* hexagonal CaInGe (No. 194): GGA-PBEsol ρλ along the c-axis 16.60 10⁻¹⁶ Ω m²
* tetragonal HgZnSn2P4 (No. 82): PET-OMAD-S (machine-learned potential) min. optical phonon freq. at Γ (imag. as negative) 54.38 cm-1
* Cu2ZnHfS4 (I-42m): DFT-LDA (remark: doubtful) m_h* (harmonic average over directions) 1.784 m_0
* monoclinic ScAl3N4 (No. 6), under biaxial strain of +2% in the (100) plane: GGA-PBEsol energy difference ΔE with respect to the unstrained lattice 8.256 meV per atom, average in-plane stress (tensile positive) 5.695 GPa
* cubic MnFe7 (No. 225): r²SCAN DOS within ~0.2 eV of E_F 0.739 states/eV per atom, degree of spin polarisation around E_F -62.96 %, maximum local spin moment 3.567 Bohr magnetons
* tetragonal Mg2CuGaSe4 (No. 121): r²SCAN a-axis lattice constant 5.778 Å, cell length c 11.51 Å, density ρ 4.303 g/cc, mean nearest-neighbour (NN) spacing 2.465 Å
* CsCaP (P4/nmm): r²SCAN a-axis lattice constant 5.083 Å, cell length c 8.102 Å, density ρ 3.236 g/cc, mean nearest-neighbour (NN) spacing 3.157 Å, min. P–1NN distance 2.899 Å, longest P bond length in the first coordination shell 2.899 Å
* hexagonal LiLuAg (No. 189): SevenNet-l3i5 (machine-learned potential) (remark: doubtful: it relaxed to a cell whose proportions differ from the given one's by over 8%) formation energy -0.23 eV per atom
* tetragonal WPtRh (No. 129): GAM DOS within ~0.2 eV of E_F 1.280 states/eV per atom
* Mg2GeO4 (Fddd): HISS calculated band gap 6.05 eV; vs experimental value: Mg2GeO4 (spinel, Fd-3m): optical gap = 5.1 eV (film, spectroscopic ellipsometry)
* rhombohedral MgHgS2 (No. 160), at 4 GPa: r²SCAN (V − V_0)/V_0 -5.771 %
* tetragonal GaPSe4 (No. 112): HSE06+D3 atomic volume 28.8 Å³ per atom